Simulation summary

Crystal & Symmetry & Functional & Formation enthalpy [eV/atom] \\
\hline
orthorhombic Sc$_{3}$CoAg$_{2}$ intermetallic & Cmmm & GGA-PBEsol & -0.30 \\
orthorhombic Fe$_{3}$Co$_{2}$PtNi$_{2}$ intermetallic & Fmmm & PET-OMat-S (machine-learned potential) & -0.07 \\